Simulation summary

CH3CHCHC(a) → CH2CHCHC(a) + H(a) on the Al-terminated (001) face of θ-CuAl2 by rev-vdW-DF2 (remark: not checked against measurements) => reaction energy at infinite separation of the adsorbed species 0.24 eV
Cu (Fm-3m), Ti migration by the vacancy mechanism, path: the lowest for long-range travel, on Cu's site, paired with a vacancy of Cu by r²SCAN (remark: a rival form or path lies close; the same calculation in PBEsol missed its lab check) => lowest principal component of the activation elastic dipole tensor, transition state minus the orientation average of the ground state (positive if the crystal expands) -1.2 eV, intermediate principal component of the activation elastic dipole, saddle point minus orientation-averaged ground state (positive if it expands the crystal) 1.0 eV, largest principal value of the saddle-point elastic dipole tensor relative to the orientationally averaged ground-state dipole tensor (positive for lattice expansion) 6.3 eV